Formula	Symmetry	Functional	Remark	Result
La3BiO4Cl4	Amm2	r²SCAN	-	a-axis electron effective mass 1.3 m₀; electron m* (∥ b) 1.5 m₀; conduction-band effective mass along c 4.8 m₀
MnCrS4	C2/m	HSE	-	theoretical band gap 0.00 eV
La3Ni8Zn3	Immm	r²SCAN	-	absorption cross section per unit volume of a small sphere in water from 400 to 700 nm 16 μm²/μm³; absorption cross section per unit volume of a small sphere in water from 700 to 1350 nm 4.8 μm²/μm³
LaZrNi10	Pmmm	r²SCAN	-	modulus of elasticity in shear 73.2 GPa; Young's modulus 192 GPa; Poisson coefficient 0.31; crystallographic density D_x 8.54 g/cm^3; B 168 GPa; universal elastic anisotropy index 0.15
BaAu5In	R-3m	r²SCAN	-	(ρλ)_max (worst transport axis) 45.6 ×10⁻¹⁶ Ω m²
Sc2Te3	C2/m	GW (G₀W₀@HSE06)	-	theoretical band gap 1.03 eV
Mn5Ge3B	P6_3/mcm	r²SCAN	-	ΔH_f -0.18 eV/atom
Li2CaPaF8	I-4	r²SCAN shifted to the HSE06 gap	-	direct absorption edge (α = 1 μm⁻¹) 4.02 eV; theoretical absorption onset energy minus bandgap 0.65 eV; direct absorption edge (α = 10 μm⁻¹) 5.98 eV; linear absorption coefficient (direct transitions, 589 nm) 0.00 per μm; theoretical maximum power conversion efficiency of a 0.5 μm thick solar cell from direct absorption 0.2 %
Au7Zn2Ga2	Imm2	r²SCAN	-	Bader volume averaged over Au sites 19.7 Å^3; Bader volume averaged over Zn sites 11.3 Å^3; Bader volume averaged over Ga sites 12.2 Å^3
Ba2MgIn3	Cm	r²SCAN	-	(ρλ)_max (worst transport axis) 42.7 ×10⁻¹⁶ Ω m²
CaAlCmO4	I4mm	r²SCAN	-	average volume per atom 11.6 A^3/atom
Ti2VSi6	C222	r²SCAN	-	occupation n_3d per Ti atom 3.2; titanium 3d band centre (filled states only, Fermi level at zero) -1.91 eV; occupation n_3d per V atom 4.2; vanadium 3d band centre (filled states only, Fermi level at zero) -1.80 eV; occupation n_3p per Si atom 2.8; silicon 3p band centre (filled states only, Fermi level at zero) -4.11 eV
Y4SiTe2Se	P2/m	r²SCAN+rVV10	-	ΔH_f -1.62 eV/atom
Ti2NbRh3	P4/mmm	r²SCAN	metallic, and in good metals electrons carry most of the heat	B/G 3.65; speed of longitudinal sound waves 5.66 km/s; v_t 2.53 km/s; mean sound speed 2.86 km/s; Debye characteristic temperature 345 K; glass limit of κ_lat 0.98 W m-1 K-1
graftonite-type manganous phosphate	-	r²SCAN+U	-	average partial charge on manganese by Bader partitioning 1.59 e; average partial charge on phosphorus by Bader partitioning 3.87 e; average partial charge on oxygen by Bader partitioning -1.57 e
SrAuIn6	P4/mmm	r²SCAN	-	modulus of elasticity in shear 15.0 GPa; Young's modulus 40.8 GPa; Poisson coefficient 0.36; crystallographic density D_x 7.50 g/cm^3; B 48.8 GPa; universal elastic anisotropy index 0.36